Computed values

We ran r²SCAN on diffusion of the pair of substitutional F and a vacancy on N sites in bulk WC-type TaN (remark: not checked against measurements) and found that its migration barrier is 3.91 eV.